IrAl$_2$Ge$_3$ (iridium aluminum germanide) (I4cm) by PBEsol → heat of formation -0.1 eV per atom
LiMoAsO6 (R3) by r2SCAN → heat of formation -1.8 eV per atom
Na-In-Pb-Sn compound Na$_4$In$_2$PbSn (Pmmm) by r2SCAN+rVV10 → heat of formation -0.2 eV per atom
alpha-NbO$_2$ (I4$_1$/a) by r2SCAN → heat of formation -2.8 eV per atom [expt.: formation enthalpy -188.9 kcal/mol (deformed rutile, 298.15 K, third-law analysis of data at 1177-1361 K, equilibrium with Cr)]
K$_2$ThAs$_2$O$_6$ (R$\bar{3}$m) by r2SCANh → heat of formation -2.3 eV per atom
Ca-Zn compound CaZn$_2$ (Imma) by r2SCAN+rVV10 → heat of formation -0.3 eV per atom [expt.: formation enthalpy -22.5 kcal/mol (298 K)]
NaNbOF4 (C2) by r2SCAN+rVV10 → heat of formation -3.3 eV per atom
Cr3C (Pnma) by r2SCAN → heat of formation 0.1 eV per atom